First-principles data

DFT-r2SCAN predicts that Ta2ZrMg5N8 [C2/m] has a net spin moment of 0.00 μ_B/atom. DFT-HSE06 gives Ti4La2O11 [P63] a theoretical minimum direct band gap of 3.96 eV and a bandgap calculated with spin–orbit coupling (SOC) of 3.84 eV. HSE06+D3 predicts that Sn2CaN2 [R-3m] has a theoretical minimum direct band gap of 1.73 eV, a density of 5.96 g/cm3 and a decomposition energy (negative if stable) of 137 meV/atom. Boltzmann equation in r2SCAN predicts that Ac2O3 [Cmcm] (temperature: 300) has a r²SCAN-calculated mean κph at 300 K of 1.99 W/m·K, a smallest principal value of the lattice thermal conductivity tensor at 300 K from the Boltzmann transport equation with r²SCAN of 1.50 W/m·K, a κL,max/κL,min at 300 K (r2SCAN, BTE) of 1.70, an average relative linewidth ⟨Γ/ω⟩ at 300 K from the r2SCAN phonon Boltzmann equation of 4.09 % and a relative coherence contribution to the lattice thermal conductivity at 300 K (BTE, r2SCAN) of 20.70 %. DFT-HSE06 gives Hf2Tb2O7 [Fd-3m] (remark: 4f levels left out) a theoretical minimum direct band gap of 4.80 eV. r2SCAN+U predicts that NiZnO2 [P4/mmm] (temperature: 300) has a four-phonon scattering fraction for heat-carrying modes at 300 K from the Boltzmann transport equation with r2SCAN+U of 12.0 %, a phonon mean free path at 50% cumulative lattice thermal conductivity at 300 K (BTE, r2SCAN+U) of 214.4 nm and an enhancement of lattice thermal conductivity by isotopic purification at 300 K (r2SCAN+U) of 1.9 %. DFT-HSE06 predicts that TaZnO3 [P-1] has a theoretical band gap of 2.68 eV. DFT-r2SCAN gives Pd3LiH4 [Pbam] a formation energy of -0.21 eV/atom. DFT-r2SCAN gives W3N2 [R-3m] a bulk elastic modulus of 385 GPa. r2SCAN+rVV10 gives Ir4Ge3As2Se3 [P1] a modulus of rigidity (G) of 97 GPa and a modulus of elasticity of 242 GPa. DFT-PBEsol predicts that the RhTc3Y2 (10-11) surface [P63/mmc] has a surface energy per unit area of 2.26 J/m2. r2SCAN+U gives NiMg31O32 [R-3m] a bulk elastic modulus of 168 GPa.